crystal  system  method  strain energy E$_{s}$ [meV atom⁻¹]  mean in-plane normal stress in the tension-positive convention [GPa]
rock-salt AgCl  (110) plane strained biaxially by -3%  GFN1-xTB (tight binding)  6.242  -1.549